Crystal	Symmetry	System	Theory	Remark	Only stable defect charge [e]
wurtzite GaN	P63mc	Al on Ga's site next to Si on Ga's site	HSE06	shallow levels aren't counted	1
zinc-blende gallium(III) arsenide	-	Be_{Ga}-Mg_{Ga} pair	HSE06	shallow levels aren't counted	-2